DFT results

Crystal, Space group, Case, Theory, Remark, Highest phonon wavenumber at q = 0 (without LO–TO splitting) [cm⁻¹]
ScAl4As5, No. 82, in the unit cell of GaAl4As5, r²SCAN, without LO-TO splitting, 365
CsKS, P4/nmm, -, PET-OMAD-S (machine-learned potential), without LO-TO splitting, 183
WSiGe, No. 153, -, PET-OMat-S (machine-learned potential), without LO-TO splitting, 348
MgMnCr4Se8, No. 216, -, GGA-PBEsol, without LO-TO splitting, 298
BiRhI6, No. 5, -, HSE06+D3(BJ), without LO-TO splitting, 214
LiAlTe2, No. 164, -, PET-OMAD-S (machine-learned potential), without LO-TO splitting, 328
Cu2Zn3, No. 166, -, PET-MAD-S 1.6 (machine-learned potential), without LO-TO splitting, 200
L12 Ni3Fe, -, under biaxial strain of -1.2% in the (001) plane, EAM (force field), without LO-TO splitting, 319
BaSrCdMoO6, No. 216, -, PET-MAD-S 1.6 (machine-learned potential), without LO-TO splitting, 835
CaGa2Se2Te2, No. 5, -, GGA-PBEsol, without LO-TO splitting, 249
half-Heusler ZrPdGe, -, -, AM05, without LO-TO splitting, 219
RbCsCaH4, I4mm, -, r²SCAN, without LO-TO splitting, 1095
Fe3Ge, No. 225, under biaxial strain of +3% in the (110) plane, MACE-MPA-0 (machine-learned potential), without LO-TO splitting, 248
ordered Ge0.75Si0.25O2, No. 65, -, r²SCAN, without LO-TO splitting, 881
L12 PdCu3, -, P = 1.5 GPa, r²SCAN, without LO-TO splitting, 248
D022 TaAl3, No. 139, -1.5% biaxial (100) strain at constant perpendicular cell length, GGA-PBEsol, without LO-TO splitting, 375